Computed values

DD-PBE0 on HSE06 geometries predicts that a pair made of aluminum on the gallium site and lithium on the gallium site in gallium mononitride (charge 0, spin 1, about C1 symmetry, nucleus: Ga with 4 N at 1.92 to 1.96 Å, 1.96 Å from the atom with the most spin) (remark: the isotropic part lacks core polarization) has a gallium-69 contact hyperfine constant of -45.1 MHz and a ⁶⁹Ga anisotropic hyperfine parameter b (A∥ = a + 2b) of 1.16 MHz.
r²SCAN on HSE06 geometries gives Hf on Ga's site next to Li on Ga's site in β-Ga2O3 (C2/m) (charge +1, spin 1, on the Ga site with 4 O at a mean 1.84 Å and the Ga site with 6 O at a mean 2.00 Å, about C1 symmetry, nucleus: Ga with 6 O at 1.92 to 2.09 Å, 2.02 Å from the atom with the most spin) (remark: the isotropic part lacks core polarization; in a test radical the isotropic part was over 25% off the all-electron value) a gallium-69 contact hyperfine constant of -32.9 MHz and a ⁶⁹Ga anisotropic hyperfine parameter b (A∥ = a + 2b) of -0.41 MHz.
HSE06 predicts that a pair made of nitrogen on the phosphorus site and oxygen on the phosphorus site in gallium monophosphide (charge 0, spin 1/2, about Cs symmetry, nucleus: Ga with 1 N at 2.05 Å and 2 P at 2.43 Å, with the most spin) (remark: the isotropic part lacks core polarization) has a gallium-69 contact hyperfine constant of 2344 MHz and a ⁶⁹Ga anisotropic hyperfine parameter b (A∥ = a + 2b) of 77.0 MHz.
r²SCAN on HSE06 geometries predicts that a pair made of antisite arsenic on the gallium sublattice and boron on the gallium site in gallium monoarsenide (charge +1, spin 1/2, about Cs symmetry, nucleus: Ga with 4 As at 2.45 to 2.49 Å, 5.72 Å from the atom with the most spin) (remark: the isotropic part lacks core polarization; in a test radical the isotropic part was over 25% off the all-electron value) has a gallium-69 contact hyperfine constant of 114 MHz and a ⁶⁹Ga anisotropic hyperfine parameter b (A∥ = a + 2b) of 5.60 MHz.
r²SCAN on HSE06 geometries predicts that a pair made of carbon on the aluminum site and gallium on the aluminum site in corundum (aluminium oxide) (charge 0, spin 1/2, about C1 symmetry, nucleus: Ga with 6 O at 1.79 to 2.23 Å, part of the defect, 3.18 Å from the atom with the most spin) (remark: this charge is never the stable one; the isotropic part lacks core polarization; in a test radical the isotropic part was over 25% off the all-electron value) has a gallium-69 contact hyperfine constant of 80.2 MHz and a ⁶⁹Ga anisotropic hyperfine parameter b (A∥ = a + 2b) of 3.43 MHz.
PBEsol on HSE06 geometries predicts that a pair made of gallium on the magnesium site and a magnesium monovacancy in magnesium monoxide (charge +1, spin 1, about C2v symmetry, nucleus: Ga with 6 O at 1.97 to 2.10 Å, part of the defect, 3.57 Å from the atom with the most spin) (remark: the isotropic part lacks core polarization) has a gallium-69 contact hyperfine constant of -5.73 MHz and a ⁶⁹Ga anisotropic hyperfine parameter b (A∥ = a + 2b) of 0.24 MHz.
DD-PBE0 on HSE06 geometries predicts that a pair made of gallium on the hafnium site and tantalum on the hafnium site in ordered Hf0.5Zr0.5O2 (Pc) (polar orthorhombic phase, Hf and Zr in alternate (001) planes, charge +1, spin 1/2, about C1 symmetry, nucleus: Ga with 6 O at 1.97 to 2.05 Å, part of the defect, 2.02 Å from the atom with the most spin) (remark: a lower, rearranged state exists; the isotropic part lacks core polarization) has a gallium-69 contact hyperfine constant of -82.3 MHz and a ⁶⁹Ga anisotropic hyperfine parameter b (A∥ = a + 2b) of 0.84 MHz.
r²SCAN on HSE06 geometries gives a pair made of gallium on the zirconium site and titanium on the zirconium site in m-zirconium oxide (charge 0, spin 1/2, about C1 symmetry, nucleus: Ga with 4 O at 1.90 to 1.99 Å, part of the defect, 2.61 Å from the atom with the most spin) (remark: a lower, rearranged state exists; the isotropic part lacks core polarization; in a test radical the isotropic part was over 25% off the all-electron value) a gallium-69 contact hyperfine constant of -39.1 MHz and a ⁶⁹Ga anisotropic hyperfine parameter b (A∥ = a + 2b) of 0.50 MHz.
DD-PBE0 on HSE06 geometries gives vanadium on the gallium site in indium gallium zinc oxide (P2/m) (Ga and Zn ordered in rows, charge 0, spin 1, about Cs symmetry, nucleus: Ga with 5 O at 1.87 to 2.15 Å, 3.09 Å from the atom with the most spin) (remark: the isotropic part lacks core polarization) a gallium-69 contact hyperfine constant of 47.7 MHz and a ⁶⁹Ga anisotropic hyperfine parameter b (A∥ = a + 2b) of 1.20 MHz.